{"formula": "rutile TiO₂ with 2 La_Ti and 1 V_O per 8-f.u. cell", "case": "lowest arrangement found, (001) film at +2% biaxial strain, space group P1", "xc": "DFT (LDA)", "remark": "not checked against measurements; the rutile cell is partly reconstructed", "strain energy with respect to the stress-free structure [meV per formula unit]": 13.5, "avg. in-plane stress (tensile +, compressive −) [GPa]": 3.1}
{"formula": "rutile TiO₂ with 1 Mg_Ti and 1 V_O per 8-f.u. cell", "case": "lowest arrangement found, (110) film at -2% biaxial strain, space group Cm", "xc": "r2SCAN+rVV10", "remark": "not checked against measurements; for one orientation of the dopants", "strain energy with respect to the stress-free structure [meV per formula unit]": 40.4, "avg. in-plane stress (tensile +, compressive −) [GPa]": -10.6}
{"formula": "rutile TiO2 with 1 Al for Ti and 1 F for O in 8 formula units", "case": "lowest arrangement found, (110) film clamped to the lattice of MoO2, space group P1", "xc": "r2SCAN+rVV10", "remark": "not checked against measurements", "strain energy with respect to the stress-free structure [meV per formula unit]": 173.9, "avg. in-plane stress (tensile +, compressive −) [GPa]": -5.7, "in-plane strain imposed via the basal lattice parameter (positive = tensile) [%]": 6.07, "in-plane misfit strain from the c lattice constant (tensile positive) [%]": -5.52}
{"formula": "RP-structured Sr₅Ti₄O₁₃", "case": "(001) film at -1% biaxial strain, space group Ccce", "xc": "r2SCAN+rVV10", "remark": "not checked against measurements", "strain energy with respect to the stress-free structure [meV per formula unit]": 55.7, "avg. in-plane stress (tensile +, compressive −) [GPa]": -3.3}
{"formula": "rutile TiO₂", "case": "(101) film at +2% biaxial strain, space group P1", "xc": "DFT (LDA)", "remark": "not checked against measurements; its symmetry isn't settled", "strain energy with respect to the stress-free structure [meV per formula unit]": 28.9, "avg. in-plane stress (tensile +, compressive −) [GPa]": 7.1}
{"formula": "rutile TiO2 with 1 Sn for Ti in 8 formula units", "case": "(101) film clamped to the lattice of RuO2, space group P1", "xc": "DFT (PBEsol)", "remark": "not checked against measurements; for one orientation of the dopants", "strain energy with respect to the stress-free structure [meV per formula unit]": 34.4, "avg. in-plane stress (tensile +, compressive −) [GPa]": -7.8, "in-plane strain imposed via the basal lattice parameter (positive = tensile) [%]": -3.39, "in-plane misfit strain from the c lattice constant (tensile positive) [%]": 4.03}
{"formula": "rutile TiO2 with 2 Y for Ti and 1 O vacancy in 8 formula units", "case": "lowest arrangement found, (110) film at +2% biaxial strain, space group Imm2", "xc": "DFT (PBEsol)", "remark": "not checked against measurements; for one orientation of the dopants", "strain energy with respect to the stress-free structure [meV per formula unit]": 36.1, "avg. in-plane stress (tensile +, compressive −) [GPa]": 8.1}
{"formula": "perovskite LaScO3", "case": "(110) film at 0% biaxial strain, space group P-1", "xc": "DFT (PBEsol)", "remark": "not checked against measurements", "strain energy with respect to the stress-free structure [meV per formula unit]": 4.0, "avg. in-plane stress (tensile +, compressive −) [GPa]": -0.1}
{"formula": "rock-salt MgO with 2 Be for Mg in 16 formula units", "case": "one quasi-random cell, (111) film at 0% biaxial strain, space group Cm", "xc": "DFT (PBEsol)", "remark": "not checked against measurements", "strain energy with respect to the stress-free structure [meV per formula unit]": 0.0, "avg. in-plane stress (tensile +, compressive −) [GPa]": 0.0}
{"formula": "rutile TiO₂ with 1 Mg_Ti and 1 V_O per 8-f.u. cell", "case": "lowest arrangement found, (101) film clamped to the lattice of IrO2, space group P1", "xc": "DFT (PBEsol)", "remark": "not checked against measurements; for one orientation of the dopants", "strain energy with respect to the stress-free structure [meV per formula unit]": 15.3, "avg. in-plane stress (tensile +, compressive −) [GPa]": -4.3, "in-plane strain imposed via the basal lattice parameter (positive = tensile) [%]": -2.97, "in-plane misfit strain from the c lattice constant (tensile positive) [%]": 6.09}
{"formula": "Hf-doped SrTiO₃ perovskite (1 Hf replacing Ti per 4 f.u.)", "case": "(001) film clamped to the lattice of SrRuO3, space group P1", "xc": "DFT (PBEsol)", "remark": "not checked against measurements; functionals give different space groups; for one orientation of the dopants", "strain energy with respect to the stress-free structure [meV per formula unit]": 2.4, "avg. in-plane stress (tensile +, compressive −) [GPa]": -1.1, "imposed biaxial strain (positive values are tensile) [%]": -1.06}
{"formula": "LaAlO₃ perovskite", "case": "(001) film at +2% biaxial strain, space group Imma", "xc": "r2SCAN+rVV10", "remark": "not checked against measurements", "strain energy with respect to the stress-free structure [meV per formula unit]": 45.1, "avg. in-plane stress (tensile +, compressive −) [GPa]": 6.7}
{"formula": "perovskite SrHfO3", "case": "(111) film at -2% biaxial strain, space group P21/c", "xc": "r2SCAN+rVV10", "remark": "not checked against measurements", "strain energy with respect to the stress-free structure [meV per formula unit]": 54.1, "avg. in-plane stress (tensile +, compressive −) [GPa]": -6.7}
{"formula": "rutile TiO2 with 2 Al for Ti and 1 O vacancy in 16 formula units", "case": "lowest arrangement found, (101) film at +2% biaxial strain, space group P1", "xc": "r2SCAN+rVV10", "remark": "not checked against measurements; the rutile cell can't hold a distortion that may lower it; for one orientation of the dopants", "strain energy with respect to the stress-free structure [meV per formula unit]": 25.3, "avg. in-plane stress (tensile +, compressive −) [GPa]": 6.2}
{"formula": "TiO₂ in the rutile structure with Sn occupying 1 of the Ti sites in 8 formula units", "case": "(110) film at +2% biaxial strain, space group Cm", "xc": "DFT (LDA)", "remark": "not checked against measurements", "strain energy with respect to the stress-free structure [meV per formula unit]": 33.1, "avg. in-plane stress (tensile +, compressive −) [GPa]": 7.7}
{"formula": "rock-salt MgO with 2 Be for Mg in 16 formula units", "case": "one quasi-random cell, (001) film clamped to the lattice of NbN, space group P1", "xc": "DFT (PBEsol)", "remark": "not checked against measurements", "strain energy with respect to the stress-free structure [meV per formula unit]": 50.2, "avg. in-plane stress (tensile +, compressive −) [GPa]": 8.3, "imposed biaxial strain (positive values are tensile) [%]": 4.58}